[HSE06] Ti2TeSe6 (space group C2/m): theoretical band gap = 0.41 eV
[HSE06] orthorhombic Ca1 Mg1 P2 Sr1 (space group Cmc21): theoretical band gap = 1.76 eV